Simulation summary

According to derived from r2SCAN, and from the RPA on the lowest face (on RPBE's orbitals, with r2SCAN's relaxation), HgSb2 in #164 has a product of shear modulus and interatomic spacing divided by the surface energy in the random phase approximation of 14.3. At the r2SCAN+rVV10 level, SnZn2GeN4 in #31 shows a total magnetic moment per atom of 0.00 μ_B/atom. At the DFT (r2SCAN) level, Al2CuAgO4 in #187 shows a volume of 10.5 Å³/atom. At the DFT (r2SCAN) level, a (111) slab of Ga2TlHo6 in #71 shows a vacuum work function of 3.52 eV. At the DFT (r2SCAN) level, ZnFe8 in #139 shows a site magnetic moment (max.) of 2.81 μ_B, a magnetic polarization J of 2.29 T, a magnitude of the spin polarization at the Fermi level of 50 % and an energy change from FM to the most stable non-FM ordering of 232 meV per magnetic atom. According to r2SCAN+rVV10, Tl3Er5 in #140 (remark: 4f moments left out) has a total magnetic moment per atom of 0.00 μ_B/atom. At the hybrid DFT (HSE06) level, Lu2Cu2O5 in Pna21 shows a theoretical min. direct gap of 3.65 eV, a density of 8.16 g/cm^3 and a ΔE vs. competing phases of 5 meV atom⁻¹. At the hybrid DFT (HSE06) level, ordered In0.5Al0.5Sb in #122 shows a theoretical band gap of 1.24 eV.